Simulation summary

GGA-PBEsol gives wolframite-type WFeO4 a shortest distance from W to its first shell of neighbours of 1.824 Å and a longest distance from W to its first shell of neighbours of 2.101 Å.
GGA-PBEsol predicts that ordered W0.5Mo0.5GeSi (Cm, #8) has a shortest distance from W to its first shell of neighbours of 2.588 Å and a longest distance from W to its first shell of neighbours of 2.716 Å.
GGA-PBEsol predicts that TaMo2WAs6 (Cm) has a shortest distance from W to its first shell of neighbours of 2.514 Å and a longest distance from W to its first shell of neighbours of 2.561 Å.
GGA-PBEsol gives ordered W0.5Mo0.5O3 (P4cc, #103) (remark: doubtful) a shortest distance from W to its first shell of neighbours of 1.750 Å.
GGA-PBE gives WGeSi (Cm, #8) a shortest distance from W to its first shell of neighbours of 2.612 Å and a longest distance from W to its first shell of neighbours of 2.794 Å.
rev-vdW-DF2 predicts that ordered W0.5Mo0.5Te2 (Cm, #8) has a shortest distance from W to its first shell of neighbours of 2.738 Å and a longest distance from W to its first shell of neighbours of 2.744 Å.
GGA-PBE gives WSnO5 (Pm, #6) a shortest distance from W to its first shell of neighbours of 1.806 Å and a longest distance from W to its first shell of neighbours of 2.075 Å.
GGA-PBE gives Ta4NbWCN5 (Pm) a shortest distance from W to its first shell of neighbours of 2.014 Å and a longest distance from W to its first shell of neighbours of 2.027 Å.